Crystal & Space group & Case & Theory & Remark & Result \\
\hline
dissociation of adsorbed WOI3 into adsorbed WI3 and O on W(110) & - & - & harmonic transition-state theory on optB88-vdW//rev-vdW-DF2 & the same calculation in rev-vdW-DF2 missed its lab check on barriers; a bond is so stretched that an adsorbate may be little more than its pieces; further bonds break past the saddle & log10 of the reverse reaction rate per site in s⁻¹ at unit coverages and 300 °C 4.3 \\
amorphous In-Ga-Zn oxide (In:Ga:Zn = 1:1:2) & - & O atom (neighbours Zn at 1.90 Å (which has 4 O), Zn at 2.02 Å (4 O), In at 2.11 Å (6 O), In at 2.20 Å (6 O)), defect-free, quenched sample 7, 1 eV broadening, energy scale calibrated to ZnO's measured peak & LAK with a full core hole on r2SCAN geometries & not checked against measurements; a learned potential made the glass & O K-edge absorption cross section at the 1st of 2 peaks 0.94 Mb; O K-edge XAS intensity at the top of peak 2 of 2 (as a cross section) 1.00 Mb \\
HfF4(-111) facet & - & reaction Hf* + 4 F* + 4 Si(CH3)3(OCH3)(g) → Hf vacancy + Hf(OCH3)4(g) + 4 SiF(CH3)3(g) at a top Hf atom (originally bonded to 6 F), in-plane supercell area: 1.78 nm2 & rev-vdW-DF2//r2SCAN+rVV10 & r2SCAN+rVV10 missed its lab check on which materials etch & energy of the overall reaction per atom removed 2.11 eV \\
α-cristobalite SiO2(101) surface with 4.9 single silanol groups per nm² & - & gain peak (mostly the O-H stretch of hydrogen-bonded OH bonded to Si; the higher in wavenumber of 2 such) in the infrared difference spectrum (after less before, reacting groups only, field normal to the surface, 20 cm-1 line width) of the step Ge-O-H* + Hf(NMe2)4 → Ge-O-Hf(NMe2)3* + HNMe2 (earlier: GeCl4 binds at O-H and loses Cl as HCl, then H2O replaces the grafted group's Cl with OH, releasing HCl (three times)), slab model with a cell area of 1.6 nm² & r2SCAN+rVV10 & not checked against measurements; the product may have lower forms & increase in IIR per cell, reported as one line of the same peak amplitude 170 km/mol \\
F-terminated Ge(100)-(2×1) (one F per dimer atom) & - & etch step (*Ge)2GeF2 + HCl(g) → (*Ge)GeClF2 + *GeH (HCl breaking the Ge-Ge back bond; once the site has reacted with 1 F2), lateral cell size: 1.28 nm² & r2SCAN+rVV10 & this method missed its lab check on barriers & ΔE‡ relative to the adsorbed reactants 1.59 eV; barrier height relative to the separated reactants 1.23 eV; back-reaction barrier 1.44 eV; Ea,overall (largest value of later-state energy minus earlier-state energy) 1.59 eV \\
ScAl7N8 & Cm & Pt on Sc's site, an ordered alloy & r2SCAN with HSE06 band edges & spin-orbit coupling matters here, and is left out; less sure for a partly filled d or f shell; the host's gap may be too narrow & (2+/+) level relative to the valence band maximum 1.20 eV; (2+/+) level's depth below the conduction band minimum 4.15 eV; (+/0) level relative to the valence band maximum 2.00 eV; (+/0) level's depth below the conduction band minimum 3.35 eV; (0/-) level relative to the valence band maximum 3.12 eV; (0/-) level's depth below the conduction band minimum 2.23 eV \\
Mg_S in free-standing monolayer 2H-MoS2 & - & - & HSE06 hybrid DFT & a lower bound, as the guest's own compounds aren't counted; not checked against measurements & E_f(q = 0), Mo-rich, μ_Mg = μ(hcp Mg) 1.18 eV; E_f(q = 0), S-rich, μ_Mg = μ(hcp Mg) 2.64 eV \\
solid Cr(C7H8)(C7H5N) (C7H8 has SMILES Cc1ccccc1, C7H5N has SMILES N#Cc1ccccc1) & - & molecular crystal, space group Pbca, 8 formula units per primitive cell & PBE0-D4//rev-vdW-DF2 & the same calculation in rev-vdW-DF2 missed its lab check on differences between like compounds & electronic energy change on sublimation (no vibrational terms) 100.9 kJ/mol; enthalpy of sublimation at 298 K 95.3 kJ/mol; D4 London dispersion contribution to the sublimation energy (no vibrations) 101.7 kJ/mol \\
Hf2Si2O5N2 (amorphous) & - & reaction Hf-N + H2 → Hf-H + H-N of one molecule with one Hf-N bond, at the bond site of the lowest-energy saddle point identified & PBE0-D3(BJ) on r2SCAN+rVV10 geometries & barely checked against measurements; a learned potential made the glass; probably about 0.2 eV too low, to judge by coupled cluster on molecules; the search is unsure in glasses with a metal; not counting bonds whose product is barely a minimum; the attacked bond doesn't fully break & Ea (from the molecule's lowest state next to the bond) 0.42 eV \\
reaction Ir(MeCp)(chd)* → Ir(cyclo[CH2CHCHCHCHCH])(MeCp)* + H* on Ir(211) precovered with 7.7 NH per nm² & - & 1.82 nm² cell, chd: 1,3-cyclohexadiene & rev-vdW-DF2 & this method missed its lab check on clean surfaces' barriers; the barrier may be far too high, as the path may not begin at the reactant's lowest pose; the barrier may be too low, as DFT didn't follow the whole path; DFT didn't follow the whole path & transition-state energy relative to the gas-phase reactant -0.16 eV \\
amorphous gallium zinc oxide with an atomic Ga:Zn ratio of 1:5 & - & O atom (bonded to 1 Ga and 2 Zn; 3.36 Å from the defect) at an O vacancy (charge 0; the missing O was bonded to 4 Zn; nearest metals Zn at 1.5 Å, Zn at 1.8 Å, Zn at 1.9 Å, Zn at 2.5 Å and Zn at 3.3 Å) & HSE06 on r2SCAN geometries & such values missed their lab check; a learned potential made the glass & oxygen-17 quadrupolar coupling C_Q 6.14 MHz \\
F on O's site in amorphous InGaZnO4 & - & at an O site originally bonded to Ga at 1.93 Å, Zn at 1.95 Å, Ga at 1.97 Å & HSE06 (relaxed in HSE06) & a learned potential made the glass; not checked against measurements; one site in one model & Fermi level, counted upwards from the conduction band minimum, at which the ion takes two electrons and parts into a neutral O vacancy and a distant ion (charge +1) 0.82 eV \\